Simulation summary

DFT (r2SCAN) predicts that Hg_i (q = 0) in monoclinic Ba2Pd7Hg3O14 (space group C2/m, No. 12) (26-atom host supercell) has a mean density of states in a window of roughly ±0.4 eV centred on EF of 0.269 states/eV per atom.